r2SCAN run on TlPt3O4 (Fm-3m) finished: V_zz at the O nucleus = -8.09 ×10²¹ V/m², EFG asymmetry parameter η at the O site = 0.00, modulus of the oxygen nuclear quadrupole coupling e²Qq/h = 5.01 MHz, O NQR frequency ν_NQR (highest line) = 1.50 MHz
r2SCAN+rVV10 shifted to the HSE06 gap run on rhombohedral AgBr6Na2Pm (R3) (remark: 4f levels left out) finished: optical absorption edge at 1 μm⁻¹ (direct transitions only) = 4.65 eV, calculated offset of the absorption onset above the band gap = 0.18 eV, optical absorption edge at 10 μm⁻¹ (direct transitions only) = 4.81 eV, linear absorption coefficient (direct transitions, 589 nm) = 0.00 per μm, theoretical maximum power conversion efficiency of a 0.5 μm thick solar cell from direct absorption = 0.0 %
r2SCAN run on YScB4 (Immm) finished: real dielectric function ε_1(633 nm) = 6.6, imaginary part of the dielectric function at 633 nm = 7.4
r2SCAN run on orthorhombic Cu5La2Pt5 (Pmmm) (remark: metallic, and in good metals electrons carry most of the heat) finished: bulk/shear modulus ratio = 2.41, longitudinal elastic wave velocity (v_l) = 4.37 km s⁻¹, transverse acoustic velocity = 2.26 km s⁻¹, average sound velocity = 2.53 km s⁻¹, Debye temperature θ_D = 293 K, κ_min = 0.75 W/(m K)
r2SCAN+rVV10 run on La4NiSe3 (P2/c) finished: occupation n_5d per La atom = 2.1, lanthanum 5d band centre (filled states only, Fermi level at zero) = -2.52 eV, occupation n_4f per La atom = 0.2, lanthanum 4f band centre (filled states only, Fermi level at zero) = -2.25 eV, occupation n_3d per Ni atom = 8.8, nickel 3d band centre (filled states only, Fermi level at zero) = -1.98 eV
r2SCAN run on tetragonal AuGa6La (P4/mmm) finished: shortest Ga–Ga bond length = 2.43 Å, nearest-neighbour bond length d(Au–Ga) = 2.64 Å, nearest-neighbour bond length d(La–Ga) = 3.37 Å
r2SCAN+rVV10 run on C32H32ClN4O4Ru2 (I-4) finished: elastic tensor component C16 = 1.4 GPa
r2SCAN run on monoclinic NbO5Sb (C2/c) finished: hole effective mass along a* = 1.5 m₀, effective mass of holes in the b direction = 1.6 m₀, m_h* along c = 3.8 m₀